DFT results

Task: estimate the optB88-vdW//rev-vdW-DF2 result for WOF₂/W(110) (remark: the same calculation in rev-vdW-DF2 missed its lab check).
Answer: adsorption energy, with more negative values meaning stronger binding -4.61 eV and energy of formation from W(s), HF(g), H₂O(g) and H₂(g) -3.49 eV

Q: What does rev-vdW-DF2 give for Co(acac)2 adsorbed on Al/Co-terminated CoAl(110) (acac: acetylacetonate) (remark: this method missed its lab check)?
A: The adsorption energy, with more negative values meaning stronger binding is -2.74 eV and the energy of formation from Co(s), CH₄(g), H₂O(g) and H₂(g) is 8.64 eV.

Task: estimate the rev-vdW-DF2//r²SCAN+rVV10 result for TiCl₄ on 2×1-reconstructed Si₀.₅Ge₀.₅(100) with both atoms of each dimer capped by one H (associative (non-dissociative) adsorption at 0.82 nm⁻²) (remark: not checked against measurements; one random arrangement of the alloy).
Answer: Ead (negative values indicate attraction to the surface) -0.35 eV

Q: What does rev-vdW-DF2//r²SCAN+rVV10 give for NH₃ on an initially clean (100) surface of NiO (associative (non-dissociative) adsorption at 0.73 nm⁻²) (remark: not checked against measurements; no Hubbard U)?
A: The Ead (negative values indicate attraction to the surface) is -0.99 eV.

Q: What does CCSD(T)-corrected RPA+rSE//r²SCAN+rVV10 give for SiCl₄ on dehydrated amorphous SiO₂ with strained, exposed Si and 1.4 free OH/nm² (associative (non-dissociative) adsorption at 0.69 nm⁻²) (remark: not checked against measurements; the cluster correction is less sure than usual; one small patch, and a learned potential made the glass; the surface is metastable, as it has a lower form; at best metastable, as a reacted form is lower in r2SCAN+rVV10)?
A: The Ead (negative values indicate attraction to the surface) is -0.47 eV.

Q: What does HSE06-D3//r²SCAN+rVV10 give for HexSH adsorbed on bare α-MoO3(010) (associative (non-dissociative) adsorption at 0.77 nm⁻²) (remark: not checked against measurements; the gap nearly closes, so it's sensitive to the cell and method)?
A: The Ead (negative values indicate attraction to the surface) is -0.57 eV.

Q: What does r²SCAN+rVV10 give for NH2 adsorbed on Si(111), with one H on each top Si atom (coverage 0.87 per nm², intact) (remark: not checked against measurements; at best metastable, as a reacted form is lower in r2SCAN+rVV10; a bond of the surface opens)?
A: The Ead (negative values indicate attraction to the surface) is -1.19 eV.

Task: estimate the rev-vdW-DF2//r²SCAN+rVV10 result for SiMe3Cl adsorbed on bare α-Al2O3(0001) (coverage 0.73 per nm², intact) (remark: not checked against measurements; at best metastable, as a reacted form is lower in r2SCAN+rVV10).
Answer: Ead (negative values indicate attraction to the surface) -1.01 eV